compound & method & specific resistance [fΩ m²] \\
\hline
(11-22) grain boundary in ruthenium with oxygen occupying interstitial position 1 & r2SCAN (CP2K, on a learned potential's structure, transmission mesh ang: 130) & 0.506 \\
Σ = 11 (332) boundary in copper & r2SCAN (CP2K, on a learned potential's structure, transmission mesh ang: 130) & 0.174 \\
a (10-12) grain boundary in Ru & r2SCAN (our DFT code, on a learned potential's structure, mesh ang: 28, transmission mesh ang: 130) & 0.541 \\
Σ9(221) molybdenum bicrystal with sulfur occupying grain-boundary interstice 1 & r2SCAN (CP2K, on a learned potential's structure, mesh ang: 28, transmission mesh ang: 130) & 1.062 \\
a Σ17(530) grain boundary in Cu with S for its roomy atom & r2SCAN (our DFT code, on a learned potential's structure) & 0.538 \\
Σ3(111) GB in Mo with a vacancy at its large-volume site & r2SCAN (our DFT code, on a learned potential's structure, mesh ang: 28, transmission mesh ang: 130) & 0.753 \\
a (11-24) grain boundary in Ru with C in hole 3 & r2SCAN (CP2K, on a learned potential's structure, mesh ang: 27, transmission mesh ang: 130) & 0.646 \\
Σ = 5 (210) boundary in copper containing oxygen in interstitial void 3 & r2SCAN (CP2K, on a learned potential's structure, mesh ang: 28, transmission mesh ang: 130) & 1.249 \\